{"compound": "monoclinic copper germanium sulfide", "system": "(010)-oriented surface, terminated by CuGeS2 over Cu2S2, from the bulk band edges", "method": "HSE06", "VBM depth below vacuum [eV]": 5.70}